DFT results

compound	symmetry	system	functional	remark	net spin moment of the cell [μB]	largest spin moment on one atom [μB]
γ-gallium selenide	R3m	Ir-for-Ga substitution (Ir$_{\mathrm{Ga}}$) (site 2 of 2), 1 in 14	r2SCAN+D3(BJ)	-	2	0.907
Fr2AsCl5	I4mm	neutral Cl vacancy (site 1 of 2), 32-atom cell	r2SCAN+rVV10	-	1	0.477
ordered YSc$_{0.5}$In$_{0.5}$N$_2$	Pmm2	Cd-for-In substitution (Cd$_{\mathrm{In}}$), 1 in 4	DFT-PBEsol	doubtful	0.426	0.074
AgNCO	Cmcm	Fe substituting for Ag, 1 in 8	revTPSS	-	3	2.866